Simulation summary

Calculations on SrCo2Sn2 (I4/mmm) with DFT-PBEsol (remark: without LO-TO splitting) yield a top zone-centre optical mode of 249 cm-1.
With PET-OMat-S+D3(BJ) (machine-learned potential), we obtain for ordered Cd0.8Zn0.2Se (I-4m2) (remark: without LO-TO splitting) a top zone-centre optical mode of 210 cm-1.
Calculations on SrSc2HfO6 (P-3m1) with DFT-PBEsol (remark: without LO-TO splitting) yield a top zone-centre optical mode of 795 cm-1.
Calculations on cubic Ni4N with DFT-PBEsol (remark: without LO-TO splitting) yield a top zone-centre optical mode of 556 cm-1.
With DFT-HSE06, we obtain for Ba3PtAu2As3 (R32) (remark: without LO-TO splitting) a top zone-centre optical mode of 203 cm-1.
Calculations on Sr2AuP (R3m) with BLYP (remark: without LO-TO splitting) yield a top zone-centre optical mode of 212 cm-1.
With DFT-PBEsol, we obtain for Zr2Pt3In2 (R-3m) (remark: without LO-TO splitting) a top zone-centre optical mode of 194 cm-1.
Calculations on BeCd2ZnTe4 (R3m) with DFT-r2SCAN (remark: without LO-TO splitting) yield a top zone-centre optical mode of 460 cm-1.
Calculations on Sm2ZnAl (P4/mmm) (on the lattice of Sm2ZnIn) with DFT-HSE06 (remark: doubtful: a control may not isolate what it is meant to, or may not be quite as described; without LO-TO splitting) yield a top zone-centre optical mode of 168 cm-1.
Calculations on ordered Ta0.5Nb0.5Cr2 (F-43m) with DFT-HSE06 (remark: without LO-TO splitting) yield a top zone-centre optical mode of 415 cm-1.
Calculations on V2MoO8 (Cmm2) with DFT-r2SCAN (remark: without LO-TO splitting) yield a top zone-centre optical mode of 1007 cm-1.
With DFT-PBEsol, we obtain for GdCuOSe (P4/nmm) (+1.5% uniaxial strain along [100]) (remark: without LO-TO splitting) a top zone-centre optical mode of 491 cm-1.
Calculations on LiAgB2Se4 (I-4) (in the LiAgB2S4 lattice) with DFT-r2SCAN (remark: without LO-TO splitting) yield a top zone-centre optical mode of 701 cm-1.
Calculations on HfWTi2C4 (R3m) (in the TaWTi2C4 lattice) with DFT-r2SCAN (remark: without LO-TO splitting) yield a top zone-centre optical mode of 754 cm-1.
Calculations on Pd3FeZn2 (P4/mmm) (in the Pd3FeCu2 lattice) with DFT-HSE06 (remark: doubtful: the run may have ended in a false, metastable or unconverged electronic or spin state; without LO-TO splitting) yield a top zone-centre optical mode of 236 cm-1.
Calculations on Pt2CuAl (I4/mmm) with DFT (LDA) (remark: without LO-TO splitting) yield a top zone-centre optical mode of 297 cm-1.